Sc3RhAl3Si2 (10-10) (P-62m), film thickness 17.1 Å by SevenNet-l3i5 (machine-learned potential) -> surface energy 1.43 J/m2
CeCuOTe (P4/nmm), (100) surface, 8.1 Å film by SevenNet-l3i5 (machine-learned potential) -> surface energy 0.44 J/m2
CdZn2Te3 (100) (Cmc21), film thickness 13.1 Å by HSE06 -> surface energy 0.22 J/m2
PtPd8Zn2 (100) (C2/m), film thickness 6.7 Å by LDA (remark: doubtful: it includes the strain energy of another functional's geometry) -> surface energy 2.40 J/m2
Pt4Ag (R-3m), (10-11) surface, 9.5 Å film by EAM (force field) -> surface energy 2.18 J/m2
SrMgZnGe2 (I-4m2), (100) surface, 6.6 Å film by AM05 (remark: doubtful: it includes the strain energy of another functional's geometry) -> surface energy 1.02 J/m2
Ba6NO3F2 (010) (C2/m), film thickness 17.6 Å by vdW-DF-C09 (remark: doubtful: it includes the strain energy of another functional's geometry) -> surface energy 0.83 J/m2
AuSn (001) (Pnma), film thickness 5.6 Å by HSE06 (remark: doubtful: it includes the strain energy of another functional's geometry) -> surface energy 0.51 J/m2
K3NbO2S2 (110) (Fmm2), film thickness 17.2 Å by PBEsol -> surface energy 0.27 J/m2
ZnSb2 (001) (P43212), film thickness 10.5 Å by LDA (remark: doubtful: it includes the strain energy of another functional's geometry) -> surface energy 0.38 J/m2
Pd2Au (001) (C2/c), film thickness 9.2 Å by r2SCAN -> surface energy 1.24 J/m2
Au3InSb2 (100) (I4/mmm), film thickness 7.9 Å by r²SCAN+D3(BJ) -> surface energy 0.92 J/m2
ScAlGe (100) (P4/nmm), film thickness 7.7 Å by HSE06 (remark: doubtful: it includes the strain energy of another functional's geometry) -> surface energy 1.17 J/m2
TaNb2Ge2 (100) (P4/mbm), film thickness 10.2 Å by rev-vdW-DF2 (remark: doubtful: it includes the strain energy of another functional's geometry) -> surface energy 2.19 J/m2
Ca2Ag (100) (I4/mmm), film thickness 9.2 Å by r²SCAN+SOC (remark: doubtful: it includes the strain energy of another functional's geometry) -> surface energy 0.75 J/m2
FePt4Pd4 (I4/mmm), (110) surface, 5.8 Å film by PET-OMat-S (machine-learned potential) -> surface energy 1.62 J/m2
Y5Sc4Rh4 (101) (I4/m), film thickness 3.9 Å by HSE06 (remark: doubtful: it includes the strain energy of another functional's geometry) -> surface energy 1.06 J/m2
Ta2VO6 (11-20) (P-31m), film thickness 10.3 Å by PBEsol -> surface energy 1.34 J/m2
TiAl12 (Im-3), (001) surface, 11.4 Å film by PBEsol -> surface energy 1.14 J/m2
Cs2MoO2S2 (C2/c), (001) surface, 4.4 Å film by r2SCAN -> surface energy 0.14 J/m2
TiIrCoGe (I-4m2), (100) surface, 3.8 Å film by SevenNet-l3i5 (machine-learned potential) -> surface energy 1.63 J/m2
CoCuSn2 (10-10) (P-3m1), film thickness 13.8 Å by PET-OMat-S (machine-learned potential) -> surface energy 0.93 J/m2
Sc6SiSe5 (010) (C2/m), film thickness 17.2 Å by HSE06 (remark: doubtful: it includes the strain energy of another functional's geometry) -> surface energy 0.83 J/m2
CuGePS (R3m), (11-20) surface, 5.6 Å film by r²SCAN+rVV10+SOC (remark: doubtful: it includes the strain energy of another functional's geometry) -> surface energy 0.88 J/m2
WMnFeAl (110) (F-43m), film thickness 4.1 Å by PBEsol+SOC -> surface energy 2.86 J/m2
CaTl2Br4 (100) (C2/m), film thickness 18.3 Å by LDA (remark: doubtful: it includes the strain energy of another functional's geometry) -> surface energy 0.12 J/m2
CsUAuTe3 (110) (Cmcm), film thickness 12.5 Å by PBEsol -> surface energy 0.41 J/m2
Pb3CdS4 (100) (Imm2), film thickness 4.1 Å by SG4 (remark: doubtful: it includes the strain energy of another functional's geometry) -> surface energy 0.20 J/m2
Na2Fe2OSe2 (100) (I4/mmm), film thickness 10.0 Å by PET-OMat-S (machine-learned potential) -> surface energy 0.63 J/m2
GaAl2As2Sb (010) (Imm2), film thickness 18.5 Å by LDA (remark: doubtful: it includes the strain energy of another functional's geometry) -> surface energy 0.90 J/m2
Y3Cu4Zn2 (C2/m), (010) surface, 4.3 Å film by LDA (remark: doubtful: it includes the strain energy of another functional's geometry) -> surface energy 1.47 J/m2
MnCo4Al5 (101) (P4/mmm), film thickness 11.1 Å by r2SCAN (remark: doubtful) -> surface energy 2.51 J/m2